First-principles data

At the PBEsol level, a P-for-O substitution (4-fold site) in orthorhombic perovskite lanthanum scandate (1 in 24) shows a total magnetic moment per cell of 1 Bohr magnetons and a largest single-site spin moment (m_max) of 0.404 Bohr magnetons.
According to SevenNet-l3i5 (machine-learned potential), Pd3Ta2 (#139) has a single-crystal elastic constant C44 of 51.72 GPa, a VRH Poisson's ratio of 0.401, a longitudinal sound velocity v_l (polycrystalline) of 4.076 km s⁻¹, a transverse wave speed c_T in a polycrystalline solid of 1.655 km s⁻¹ and a Debye temperature from elastic constants of 220.2 K.
According to r2SCAN, TaCs2Br3ClI2 (#42) has a bulk modulus K of 11 GPa.
According to r2SCAN+D3(BJ)-ATM, a Ba-for-La substitution in ScLaB2O6 (#148) (1 in 4) has a total magnetic moment per cell of 1 Bohr magnetons and a largest single-site spin moment (m_max) of 0.067 Bohr magnetons.
According to PBEsol, a Fe-for-Pt substitution (next to 3 S and 3 Se) in a sheet of Pt3VS4Se4 (1 in 9) (remark: doubtful: the cell isn't fully relaxed) has a work function of 5.24 eV.
At the rev-vdW-DF2 level, a 2D sheet of digallium pentatelluride (#36) (2 layers) (remark: doubtful) shows an IP of 5.04 eV.
According to HSE06, the (11-20) surface of PbSnTe2 (R3m) (4.4 Å film) has an EA of 3.81 eV.
At the r2SCAN+SOC level, a PtCuCaGe2(100) slab (#119) (8.4 Å film) (remark: doubtful: it includes the strain energy of another functional's geometry) shows a surface energy of 1.01 J m⁻².
At the HSE06 level, a L12 Pt3Mn(311) slab (#221) (7.0 Å film) shows a work function of 4.95 eV.
At the PBEsol level, a Ru2NbZr(110) slab (#225) (4.5 Å film) shows a N(E) within ~0.2 eV of E_F of 0.885 states/eV per atom.
According to r2SCAN, a neutral Au antisite on the Zn site in Zn6Au6Ca (#191) (39-atom cell) has a N(E) within ~0.4 eV of E_F of 0.315 states/eV per atom.
At the HISS level, Fe substituting for Cu (4-fold site) in La2PdCu3Al4 (C222) (1 in 9) shows a N(E) within ~0.4 eV of E_F of 0.488 states/eV per atom and a largest single-site spin moment (m_max) of 2.671 Bohr magnetons.
At the r2SCAN level, a Li-for-Sn substitution in cubic perovskite barium tin oxide (1 in 8) shows a total magnetic moment per cell of 3 Bohr magnetons and a largest single-site spin moment (m_max) of 0.287 Bohr magnetons.
According to HSE06, a Si-for-As substitution (site 6 of 6) in AlBAs2 (#1) (1 in 24) has a computed maximum gap around the Fermi energy of 1.023 eV and a computed energy of the lowest unoccupied state relative to the highest occupied state of 0.000 eV.
According to BEEF-vdW, a neutral vacant Pd site (site 4 of 5) in AgPd14Sc (#123) (32-atom cell, from the pure elements) (remark: doubtful: it includes the strain energy of another functional's geometry) has a defect formation energy of 0.91 eV.
At the rVV10 level, a 2D sheet of Ga5InSe2S4 (#8) (2 layers) shows a hole effective mass m_h* harmonically averaged over directions of 4.040 mₑ.